F-terminated m-HfO2(-111) (18.3 F nm⁻²), surface Hf atom (bonded to 3 O and 4 F, and to N of the adsorbate; 2.1 Å below the adsorbate-free surface's top heavy atom) beside intact adsorbed pyridine, coverage 0.76 per nm² / PBEsol ΔSCF on r2SCAN+rVV10 geometries (remark: its lab check passed, but had no case like this; the surface is metastable, as it has a lower form; its calibration, in a metal, may not carry over; a bond of the surface opens; less sure for a transition metal in a compound) / Hf 4f7/2 XPS binding energy referred to the vacuum level of the surface before adsorption and calibrated to a single measured peak 24.14 eV